Calculated properties

Calculations on MgSnP2O8 in C2/m with MACE-MPA-0 (machine-learned potential) yield a shear modulus (Hill average) of 55.97 GPa, a Young's modulus (Hill average) of 133.7 GPa, a Poisson's ratio (Hill average) of 0.195, a longitudinal speed of sound in a polycrystal of 6.194 km/s, a transverse speed of sound in a polycrystal of 3.813 km/s and an elastic Debye temperature of 547.6 K.
With SevenNet-0 (machine-learned potential), we obtain for MnMoNb2Ta8 in I4/mmm a shear modulus (Hill average) of 27.01 GPa, a Young's modulus (Hill average) of 77.74 GPa, an elastic constant C11 of 259.9 GPa, an elastic constant C12 of 198.8 GPa, an elastic constant C13 of 192.7 GPa and an elastic constant C33 of 234.3 GPa.
Calculations on AlFeSe4Sr in P4/nbm with MACE-MPA-0 (machine-learned potential) yield a shear modulus (Hill average) of 12.15 GPa, a Young's modulus (Hill average) of 31.70 GPa, an elastic constant C11 of 43.74 GPa, an elastic constant C12 of 23.39 GPa, an elastic constant C13 of 14.50 GPa and an elastic constant C33 of 50.65 GPa.
With r2SCAN, we obtain for B2PSb in P3m1 a shear modulus (Hill average) of 117.3 GPa, a Young's modulus (Hill average) of 269.6 GPa, an elastic constant C11 of 295.7 GPa, an elastic constant C12 of 50.80 GPa and an elastic constant C13 of 25.05 GPa.